DFT results

Crystal	Space group	Theory	Result
In₄PdIrSc₂	Amm2, No. 38	r2SCAN	palladium electric field gradient (Vzz) 2.19 ×10²¹ V/m²; ηQ(Pd) 0.05; Pd quadrupolar coupling magnitude 35.0 MHz; highest Pd NQR frequency 10.5 MHz
AlZrRu₂	P4/mmm, No. 123	r2SCAN	ruthenium electric field gradient (Vzz) -2.51 ×10²¹ V/m²; ηQ(Ru) 0.00; Ru quadrupolar coupling magnitude 27.9 MHz; highest Ru NQR frequency 8.38 MHz; zirconium electric field gradient (Vzz) -1.39 ×10²¹ V/m²; ηQ(Zr) 0.00